Calculated properties

When TaW₃ (P2/m) is calculated with r2SCAN+D3(BJ)-ATM, the electronic density of states near the Fermi level (within about 0.2 eV) is 0.320 states/eV per atom, the avg. Fermi velocity v_F is 7.843 10⁵ m/s, the direction-averaged Drude plasma frequency is 6.491 eV and the bulk resistivity × MFP, directional mean is 11.06 10⁻¹⁶ Ω m².
We ran r²SCAN on Ti2CuAl3 (R-3m) (+1.5% biaxial strain in the (11-20) plane) and found that its electronic density of states near the Fermi level (within about 0.2 eV) is 0.456 states/eV per atom, its spin polarisation in the vicinity of the Fermi level is -42.13 %, its largest atomic spin magnetic moment is 0.827 μ_B, its E_strain is 6.010 meV per atom and its mean in-plane normal stress in the tension-positive convention is 4.145 GPa.
When V₆CuPd (Pm3̄) is calculated with HSE, the electronic density of states near the Fermi level (within about 0.2 eV) is 0.897 states/eV per atom.
We ran WC on ScZrV₂Sb₂ (I4mm) and found that its electronic density of states near the Fermi level (within about 0.2 eV) is 0.570 states/eV per atom.
We ran r2SCAN+SOC on YTi₂InC (P4/mmm) and found that its electronic density of states near the Fermi level (within about 0.2 eV) is 0.803 states/eV per atom.
When In₂Ga₂PSb₃ (R3m) is calculated with GAM, the electronic density of states near the Fermi level (within about 0.2 eV) is 0.040 states/eV per atom.
We ran r2SCAN+rVV10 on Pb₂Si₃ (R3̄m) and found that its electronic density of states near the Fermi level (within about 0.2 eV) is 0.054 states/eV per atom.
We ran GGA-PBEsol on ZrTiNi (P4/nmm) (in the ZrTiPd lattice) and found that its electronic density of states near the Fermi level (within about 0.2 eV) is 1.142 states/eV per atom.
When YAl2S3 (P-3m1) is calculated with r²SCAN, the electronic density of states near the Fermi level (within about 0.2 eV) is 0.322 states/eV per atom, the G_Hill is 58.40 GPa, the isotropic Young's modulus in the Voigt–Reuss–Hill (VRH) scheme is 142.3 GPa, the C11 is 163.2 GPa, the C12 is 36.98 GPa and the C13 is 53.19 GPa.
When ErFe₂Si₂ (I4/mmm) (under biaxial strain of -2% in the (001) plane) is calculated with rev-vdW-DF2+U (remark: doubtful), the electronic density of states near the Fermi level (within about 0.2 eV) is 0.972 states/eV per atom.
When L12 FePt3 (Pm-3m) (+3% uniaxial strain along [110], other dimensions held) is calculated with mBEEF (remark: not the ground state), the electronic density of states near the Fermi level (within about 0.2 eV) is 0.849 states/eV per atom, the avg. Fermi velocity v_F is 3.978 10⁵ m/s, the spin polarisation in the vicinity of the Fermi level is -21.02 %, the largest atomic spin magnetic moment is 3.528 μ_B, the E_strain is 14.05 meV per atom and the axial stress under uniaxial loading (tensile positive) is 10.03 GPa. In experiments on unstrained FePt3 (Cu3Au type, Pm-3m), the ordered moment is 3.3 μB (for Fe, atomically ordered, neutron diffraction).
We ran vdW-DF-cx on TaNbCo₆ (Fm3̄m) and found that its electronic density of states near the Fermi level (within about 0.2 eV) is 0.970 states/eV per atom, its G_Hill is 149.8 GPa, its isotropic Young's modulus in the Voigt–Reuss–Hill (VRH) scheme is 378.1 GPa, its C11 is 410.8 GPa, its C12 is 192.1 GPa and its C44 is 184.9 GPa.
When Hf₂TaW₂N₅ (P3m1) (in the Ti₂TaW₂N₅ lattice) is calculated with DFT-LDA, the electronic density of states near the Fermi level (within about 0.2 eV) is 0.234 states/eV per atom.
We ran GGA-PBEsol on Hf₃ZrC (Pm3̄m) and found that its electronic density of states near the Fermi level (within about 0.2 eV) is 1.249 states/eV per atom, its G_Hill is 63.85 GPa, its isotropic Young's modulus in the Voigt–Reuss–Hill (VRH) scheme is 167.1 GPa, its C11 is 228.2 GPa, its C12 is 103.7 GPa and its C44 is 64.93 GPa.
We ran BLYP on HfZrGeN (P-6m2) and found that its electronic density of states near the Fermi level (within about 0.2 eV) is 0.406 states/eV per atom.
When ScRu₃B₂ (P6/mmm) (in the LuRu₃B₂ lattice) is calculated with r2SCAN+SOC, the electronic density of states near the Fermi level (within about 0.2 eV) is 0.619 states/eV per atom.
We ran r2SCAN+rVV10 on Hf3Bi2 (R-3m) and found that its electronic density of states near the Fermi level (within about 0.2 eV) is 0.551 states/eV per atom.
We ran r²SCAN on Sr₂Mg₂HfScAu₄ (C222) (in the Sr₂Mg₂HfScPt₄ lattice) and found that its electronic density of states near the Fermi level (within about 0.2 eV) is 0.859 states/eV per atom.
We ran HISS+SOC on AgTaPt2 (Pmm2) and found that its electronic density of states near the Fermi level (within about 0.2 eV) is 0.426 states/eV per atom and its avg. Fermi velocity v_F is 6.222 10⁵ m/s.
We ran HSE on Ir₂Au (I4/mmm) and found that its electronic density of states near the Fermi level (within about 0.2 eV) is 0.591 states/eV per atom and its avg. Fermi velocity v_F is 5.122 10⁵ m/s.
We ran GGA-PBEsol on Sc4Ga2N (I4/mmm) (on the lattice of Y4Ga2N) and found that its electronic density of states near the Fermi level (within about 0.2 eV) is 0.683 states/eV per atom.
We ran HSE on Zr₄PtCu (I422) and found that its electronic density of states near the Fermi level (within about 0.2 eV) is 0.739 states/eV per atom.
When MoAgNi₂ (I4/mmm) is calculated with rev-vdW-DF2, the electronic density of states near the Fermi level (within about 0.2 eV) is 1.098 states/eV per atom and the avg. Fermi velocity v_F is 2.014 10⁵ m/s.
We ran AM05 on FeRh₂In (P4/mmm) (ε_[100] = -1.5%, uniaxial) and found that its electronic density of states near the Fermi level (within about 0.2 eV) is 0.959 states/eV per atom, its avg. Fermi velocity v_F is 2.130 10⁵ m/s, its spin polarisation in the vicinity of the Fermi level is -69.29 % and its largest atomic spin magnetic moment is 3.184 μ_B.
We ran GGA-PBEsol on Pd₅Ni (P4/mmm) and found that its electronic density of states near the Fermi level (within about 0.2 eV) is 1.745 states/eV per atom, its spin polarisation in the vicinity of the Fermi level is -34.26 %, its G_Hill is 68.22 GPa, its isotropic Young's modulus in the Voigt–Reuss–Hill (VRH) scheme is 184.2 GPa, its C11 is 315.2 GPa and its C12 is 123.1 GPa.
We ran HSE on cubic Laves phase NbCr₂ and found that its electronic density of states near the Fermi level (within about 0.2 eV) is 0.571 states/eV per atom.
When HfTi₃Mo₂Pt₂ (I4mm) is calculated with vdW-DF2, the electronic density of states near the Fermi level (within about 0.2 eV) is 0.694 states/eV per atom.
We ran r²SCAN on CaLaAuCu (Amm2) and found that its electronic density of states near the Fermi level (within about 0.2 eV) is 0.709 states/eV per atom and its avg. Fermi velocity v_F is 4.111 10⁵ m/s.
We ran GGA-PBEsol on AlRu2B2 (P4/mbm) and found that its electronic density of states near the Fermi level (within about 0.2 eV) is 0.395 states/eV per atom, its G_Hill is 64.28 GPa, its isotropic Young's modulus in the Voigt–Reuss–Hill (VRH) scheme is 179.4 GPa, its C11 is 337.8 GPa, its C12 is 293.5 GPa and its C13 is 196.4 GPa.
When TaZnGe₂ (P4/mmm) is calculated with rev-vdW-DF2, the electronic density of states near the Fermi level (within about 0.2 eV) is 0.453 states/eV per atom and the avg. Fermi velocity v_F is 7.468 10⁵ m/s.
We ran vdW-DF2 on In2PdNi (P4/mmm) and found that its electronic density of states near the Fermi level (within about 0.2 eV) is 0.545 states/eV per atom, its avg. Fermi velocity v_F is 6.375 10⁵ m/s, its G_Hill is 15.39 GPa, its isotropic Young's modulus in the Voigt–Reuss–Hill (VRH) scheme is 43.11 GPa, its C11 is 95.83 GPa and its C12 is 54.14 GPa.
We ran HISS on TaV2Mn (Immm) and found that its electronic density of states near the Fermi level (within about 0.2 eV) is 0.405 states/eV per atom and its avg. Fermi velocity v_F is 5.713 10⁵ m/s.